sodium antimony disulfide in R3̄m
functional: DFT-r2SCAN
m*e along the lightest axis: 0.20 m_0
electron effective mass in the heaviest direction: 2.61 m_0
electron density-of-states effective mass: 0.43 m_0
interband spacing to the next-higher band at the electron band edge: 1.21 eV
minimum energy separation to the next conduction band for states near the CBM: 1.10 eV
smallest principal effective mass of holes: 0.83 m_0